Calculated properties

r2SCAN on HSE06 geometries run on 4H-carborundum (P63mc), substitutional copper impurity at the silicon site, 4H polytype, charge +1, spin 1, on the hexagonal site of Si, about C1 symmetry, nucleus: C with 4 Si at 1.88 to 1.89 Å, 2.98 Å from the atom with the most spin (remark: in a test radical the isotropic part was over 25% off the all-electron value) finished: A_iso(¹³C) = 6.72 MHz, ¹³C anisotropic hyperfine parameter b (A∥ = a + 2b) = 2.46 MHz